DFT results

180° domain wall parallel to (21-30) in BeO (wurtzite, P6_3mc), at +2% biaxial strain transverse to the polar axis, IDB* domain wall, kink-to-kink distance 2½ cells, step carried by the kinks already present | r2SCAN (remark: not checked against measurements) | domain wall formation energy per unit area 221.7 mJ/m² | domain-wall migration barrier per unit area 175.1 mJ/m² | polarization difference across the domain wall 237.2 μC cm⁻²
H at the Σ7 (321)[-111] symmetric tilt grain boundary in fcc Rh, interstitial, 3.7 solute atoms per nm² | LAK + Landauer transport (remark: the same calculation in r2SCAN missed its lab check on pure metals' clean boundaries; may not be converged) | additional specific resistance due to the solute -0.010 fΩ m² | area-specific resistance 0.485 fΩ m² | mean probability of electron backscattering at the interface 53.0 % | areal Landauer conductance 1.093 ×10¹⁵ S/m²
vacant O site in low-density amorphous InGaZnO4 (mass density 5.24 g/cm³), N = 168 atoms, sample 5, EF − E_CBM = 0, with respect to ½O2 | HSE06 (relaxed in HSE06) (remark: a learned potential made the glass; not checked against measurements; corrected for the glass's own relaxation) | formation energy of the most favorable site in the +2 charge state 2.12 eV
HfO2 [P21/c], baddeleyite structure, axes a < b < c, β = 100°, in biaxial tension in (010), equal strains in the plane, free along its normal | r2SCAN (remark: past the first instability in r2SCAN) | effective elastic constant of the slowest sound wave at a biaxial strain of 5% -7.1 GPa | effective elastic constant of the slowest sound wave at a biaxial strain of 6% -115.3 GPa
bare CoSi2(111), ending in a Si-Co-Si trilayer, O atom (in OH; bonded to H, and to Si of the surface) of reacted acetic acid (split into C2H3O (on Co and Si) and OH (on Si)), coverage 0.91 per nm² | r2SCAN+rVV10 (remark: other products may be lower) | r(O-H) 0.97 angstrom | d(O–Si_surf) 1.66 angstrom | z coordinate relative to the highest non-hydrogen atom of the slab without adsorbate 1.6 angstrom
N vacancy close to the Si(111)/Si3N4 interface, within a-Si3N4, 5.1 Å beyond interface 2, first shell of 3 Si | HSE06 (remark: one site in one model) | net spin magnetic moment in charge state +1 0.00 Bohr magnetons | closest Si–Si distance across the vacancy at charge +1 2.54 angstrom
N diffusion along the Σ5 (310)[001] symmetric tilt grain boundary in bcc Mo | RPBE (remark: the same calculation in r2SCAN missed its lab check) | relative energy of substitutional N, referenced to the most stable N state there 1.85 eV | interstitial nitrogen energy relative to the most stable nitrogen state there 0.00 eV
gas-phase dissociative electron attachment e⁻ + GeHMe3 → GeMe3 + H⁻ | PBE0-D3(BJ)//ωB97X-D3(BJ) (remark: not checked against measurements) | Eth (thermochemical, 0 K) 2.91 eV
TiN [Fm-3m], close-packed A-type step (square microfacet) on the N-terminated (111) surface, stepped (335) surface, 9.5 Å terraces separated by unreconstructed monolayer-high steps, edge termination favored by PBEsol at the middle of the chemical potential range, least coordinated site N with 3 neighbors, 0.33 N atoms per period short of the bulk-plus-terrace count | LDA on rescaled PBEsol geometries (remark: the same calculation in r2SCAN+rVV10 missed its lab check; the unreconstructed terrace may be unstable against steps) | step formation energy per period at chemical potentials midway between the elemental limits -930 meV | E_step per unit length (μ midway between the pure-element limits) -314.6 meV/Å | step formation energy per period in the Ti-rich limit (μ_Ti of pure Ti) -1656 meV | step formation energy per period in the N-rich limit (μ_N of pure N) -204 meV
gas-phase reaction Hf(MeCp)2(CH3)2 + SiH3NHSiH3 → Hf(N(SiH3)2)(MeCp)(CH3)2 + MeCpH, second reactant: a molecular model of an imide bridge; surface modeled: silicon nitride; MeCpH: 1-methylcyclopentadiene | ωB97X-D3(BJ) | new Hf–N bond length in the first product 2.07 angstrom | Hf–N Mayer bond order in the first product (new bond) 0.86 | q_Hf (Hirshfeld, product 1) 0.65 e | H-C distance (new bond, second product) 1.11 angstrom | Mayer bond order of the second product's new hydrogen–carbon bond 0.92
tetragonal (P42/nmc) HfO2:Yb with Yb at a cation-site fraction of 18.8% and compensating V_O at an O-site fraction of 4.69%, σ = 0, single SQS configuration, Hf26Yb6O61 | LDA (remark: not checked against measurements; the tetragonal cell is distorted, and is tetragonal only on average; nearer to cubic than to tetragonal) | shortest edge length of the pseudo-cubic unit cell 5.052 angstrom | pseudocubic lattice parameter bpc, with apc ≤ bpc ≤ cpc 5.054 angstrom | largest pseudocubic lattice parameter 5.055 angstrom
O_S + V_S (same atomic plane) in a free-standing 2H-MoS2 ML | dielectric-dependent range-separated hybrid r2SCAN (remark: such values missed their lab check) | ε(0/+) − Ev 0.22 eV | donor ionization energy (0/+) 2.53 eV | (+1/0) charge transition level relative to the vacuum level -6.44 eV | acceptor ionization energy (-/0) 2.05 eV | Ec − ε(-/0) 0.70 eV | (0/-1) charge transition level relative to the vacuum level -4.61 eV
oxygen vacancy near the a-SiO2/a-InGaZnO4 interface (model 2), 3.4 Å into the amorphous InGaZnO4 from interface 2, total charge 0, reaction: the O vacancy + H2 → 2 H on its cations | r2SCAN+rVV10 (remark: one path at one site in one model; not checked against measurements) | forward activation energy 0.56 eV | activation energy of the reverse reaction 0.86 eV | energy of the final state relative to the initial state -0.29 eV
gas-phase ion-pair formation e⁻ + Si(SiMe3)Cl2 → SiCl2⁻ + SiMe3⁺ + e⁻ | B2GP-PLYP-D3(BJ)//ωB97X-D3(BJ) (remark: not checked against measurements) | Eth (thermochemical, 0 K) 6.85 eV
an isolated pair of neutral K and I atoms, lowest electronic state found, relative to the separate atoms | scalar-relativistic r2SCAN (remark: not checked against measurements) | energy relative to the separated atoms at R = 0.25 Å 10359.3 eV | energy relative to the separated atoms at R = 0.3 Å 6794.9 eV | energy relative to the separated atoms at R = 0.35 Å 4584.7 eV | energy relative to the separated atoms at R = 0.4 Å 3224.3 eV | energy relative to the separated atoms at R = 0.45 Å 2350.5 eV | energy relative to the separated atoms at R = 0.5 Å 1766.6 eV
(0001) surface of ruthenium carrying 8.9 F per nm² on the terrace, etch step *RuF3 + *F → RuF4(g) (the Ru is an adatom, and takes F from the terrace), 1.01 nm² slab cell | r2SCAN+rVV10 (remark: not checked against measurements; the open-shell product is less sure) | reaction energy including product desorption 2.79 eV
an isolated pair of neutral Ge and Tl atoms, lowest electronic state found, relative to the separate atoms | scalar-relativistic Hartree-Fock (remark: not checked against measurements; lacks spin-orbit coupling, which matters here) | energy relative to the separated atoms at R = 1.1 Å 139.2 eV | energy relative to the separated atoms at R = 1.2 Å 88.56 eV | energy relative to the separated atoms at R = 1.3 Å 57.17 eV | energy relative to the separated atoms at R = 1.4 Å 37.35 eV | energy relative to the separated atoms at R = 1.5 Å 24.62 eV | energy relative to the separated atoms at R = 1.6 Å 16.31 eV
gaseous InMe(hfac)⁻, singlet, anion of: (hexafluoroacetylacetonato)(methyl)indium | B2GP-PLYP-D3(BJ)//ωB97X-D3(BJ) | S–T gap E_triplet − E_singlet (without ZPVE) 0.70 eV
the gas-phase reaction SiH2(SMe2) → SiH2 + Me2S | a collision-limit estimate on ωB97M(2)//PBE0-D3(BJ) (remark: not checked against measurements) | common logarithm of an upper bound on the high-pressure-limit rate constant in s⁻¹ at 200 °C 5.0 | common logarithm of an upper bound on the high-pressure-limit rate constant in s⁻¹ at 300 °C 7.1 | common logarithm of an upper bound on the high-pressure-limit rate constant in s⁻¹ at 400 °C 8.5
an O vacancy in a stack of amorphous SiO2 between Ru(0001) electrodes with 1.1 more O per nm², 2.0 Å from the electrode's outer plane at interface 1, at a site bonded to 1 Ru + 1 Si, 10.5×10¹³ per cm² | r2SCAN (remark: one site in one model) | number of electrons transferred from the defect to the electrode (Bader) 0.55 | shortest Si-Ru distance across the vacancy 2.51 angstrom
hydroxylated m-ZrO2(-111) slab carrying 4.5 bridging OH per nm², reaction O-H* + Ru(tmm)(CO)3 → O-Ru(CO)3(tmm·H)* (Ru(tmm)(CO)3 = tricarbonyl(trimethylenemethane)ruthenium) at a full inhibitor layer of trimethoxy(propyl)silane (bound by Si(nPr)(OMe)3 + H* → SiC5H13O2* + CH4O; 2.3 per nm²), less one molecule per cell,, in-plane cell area 1.33 nm² | HSE06-D3(BJ)//r2SCAN+rVV10 (remark: not checked against measurements; from a constrained structure, not a true saddle; the true top may be higher) | transition-state level, with the zero of energy at the separated reactants 0.06 eV | ETS − EIS, with the adsorbed state as initial state (IS) 1.22 eV | ΔE‡ shift of the TS level by the inhibitor (inhibited − uninhibited, best site on each) -0.13 eV
amorphous oxide with a metal composition of In:Ga:Zn = 2:2:1, In atom (with a share of the trapped electrons; neighbours O at 2.14, 2.17 and 2.20 Å; nearest metal Ga at 2.71 Å; 5.78 Å from the defect) at interstitial H (charge -1; as a hydroxyl; nearest metals Zn at 2.5 Å, In at 2.7 Å, Zn at 2.7 Å, In at 3.0 Å and Ga at 3.1 Å) | HSE06 ΔSCF on r2SCAN geometries (remark: not checked against measurements; a learned potential made the glass; metals trap two of the electrons, and in HSE06 such forms are almost never as stable as charge +1; without the cell's charged background, about 0.2 eV higher per unit of positive charge) | In 3d binding energy relative to the average for indium in the defect-free film -0.19 eV
gas-phase dissociation BMeI → BI + CH3 | r2SCAN-D4//ωB97X-D3(BJ) (remark: not checked against measurements) | 0 K bond dissociation energy 3.17 eV
Ni13Ga9 [C2/m], r2SCAN-relaxed structure, b < c < a | PBEsol | Fermi velocity averaged over the Fermi surface 3.24 ×10⁵ m/s
amorphous In-Ga-Zn oxide (In:Ga:Zn = 1:1:2), O atom (neighbours Ga at 1.85 Å (which has 4 O), Zn at 1.96 Å (4 O), Zn at 2.06 Å (4 O), In at 2.27 Å (6 O); 2.86 Å from the defect) at an O vacancy (charge +2; the missing O was bonded to 1 In, 1 Ga and 2 Zn; nearest metals Zn at 2.4 Å, In at 2.4 Å, Zn at 2.6 Å, Ga at 2.8 Å and Ga at 3.6 Å) | LAK with a full core hole on r2SCAN geometries (remark: such values missed their lab check; a learned potential made the glass; includes a lasting rearrangement of the glass) | E_onset(with defect) − E_onset(without defect) for the same atom's O K-edge absorption -0.20 eV | O K-edge XAS centroid shift vs. the same atom in the defect-free structure 0.36 eV
(O2)_i in a-Ga2O3, void-adjacent site where it sits as triplet O2 in charge state 0, neither O bonded to a metal | HSE06 (remark: a learned potential made the glass; not checked against measurements, and a related check on crystals missed; one site in one model) | effective correlation energy U_eff -0.63 eV
copper at the coincidence-lattice interface between Mo(110) and bcc Ta(110), preferred site, one solute per 0.63 nm², interface cell of 9:8 surface cells, relative rotation 19.5°, strain applied to Ta 1.1% and 1.1% | r2SCAN (remark: an idealized interface, with no sites tried inside the Ta; an atom of the conductor has entered the other material) | solute-to-nearest-Mo distance for the Cu solute 2.55 angstrom | solute-to-nearest-Ta distance for the Cu solute 2.64 angstrom | q_Bader of the Cu solute -0.87 e | Cu solute Voronoi volume 15.2 Å3
gaseous Ni(CO)3(PF3), name: tricarbonyl(trifluorophosphine)nickel | binary-encounter-Bethe (BEB) theory on Hartree-Fock orbitals with an ωB97M-V threshold (remark: not checked against measurements; its ionization threshold is unsure; Hartree-Fock's electronic state may differ from DFT's) | Maxwellian EII rate coefficient at kT_e = 2 eV 2.2e-16 m³/s | Maxwellian EII rate coefficient at kT_e = 3 eV 1.5e-15 m³/s | Maxwellian EII rate coefficient at kT_e = 5 eV 1.1e-14 m³/s | Maxwellian EII rate coefficient at kT_e = 10 eV 6.7e-14 m³/s
GB diffusion of Si in the Σ5 (210)[001] symmetric tilt GB of fcc Cu | RPBE (remark: the same calculation in r2SCAN missed its lab check) | activation energy for diffusion along [001] (including any defect formation energy) 0.74 eV | activation energy for diffusion along [1-20] (including any defect formation energy) 0.94 eV | change in diffusion activation energy from bulk to boundary (direction of lowest activation energy) -0.82 eV | segregation-corrected activation energy difference, Qgb + E_seg − Q_bulk (easiest direction) -1.17 eV
rearranged configuration of F-bearing a-Al2O3 after F-for-O substitution (2.7 O nm⁻², 2 F per O), 1.11 nm² slab cell | RPBE//r2SCAN+rVV10 (remark: one patch of a glass that a learned potential made) | vacuum-level shift ΔE_vac from the unmodified surface, with the slab-interior potential as reference 0.25 eV
zero-bias MIM junction of FE Hf0.5Zr0.5O2(001) (Pca2_1) with Mo(110) on both sides, 8 cation planes thick, ordered alloy, bcc Mo strained to fit the film, abrupt single-domain model, polarization counted from cubic fluorite, with Ta in place of all the outermost cations and 1/2 O added for each outermost cation at its top interface | TASK on r2SCAN+rVV10 geometries (remark: not checked against measurements) | difference in electron barrier height averaged over both contacts (upward minus downward polarisation) -0.33 eV
the aqueous cleavage of the Ge-O bond of Ge(OH)3-OSiH3 (a cluster model of SiGe's oxide) by water, 3 further explicit waters, in pure water, associative path | ωB97M-V/SMD//B3LYP-D4 (remark: this method missed its lab check) | gas-phase electronic term ΔE‡_gas of the Gibbs energy of activation at 25 °C -31.1 kJ/mol | continuum solvation contribution to ΔG‡ at 25 °C 14.7 kJ/mol | contribution of the zero-point energy change to the free energy of activation at 25 °C 13.7 kJ/mol | thermal enthalpy contribution to the Gibbs free energy of activation at 25 °C -6.2 kJ/mol | −TΔS contribution to ΔG‡ at 25 °C 60.7 kJ/mol